Simulation summary

The (112̄0) facet of Al1 Fe1 Mn1 Mo1 V1 (space group #160) (4.1 Å film) was studied in HSE06 hybrid DFT, where its work function equals 4.6 eV. Within DFT (PBEsol), the (010) facet of C1 Fe2 Ge2 Sc1 Y1 (space group #8) (7.7 Å film) is found to have a work function of 4.3 eV. The (100) surface of CoAgAl2 (space group I-4m2) (7.3 Å film) was studied in HSE06 hybrid DFT, where its work function equals 4.1 eV. The (110) facet of N3 O2 Zr8 (space group #12) (16.5 Å film) was studied in r2SCAN meta-GGA, where its work function equals 3.0 eV. The (112̄0) facet of Co1 Fe2 Ni3 (space group #164) (6.2 Å film) was studied in HSE06 hybrid DFT (remark: doubtful: the cells may be in different spin or electronic states, so their differences needn't come from the stated change), where its work function equals 4.1 eV. The (100) surface of MgIrZn2 (space group I4/mmm) (7.6 Å film) was studied in DFT (PBEsol), where its work function equals 4.2 eV. Within r2SCAN meta-GGA, the (101̄0) facet of C1 Ga1 Hf1 Ta1 (space group #164) (13.7 Å film) is found to have a work function of 4.0 eV. Within DFT (PBEsol), the (010) facet of In1 Pd2 (space group #62) (6.3 Å film) is found to have a work function of 4.6 eV.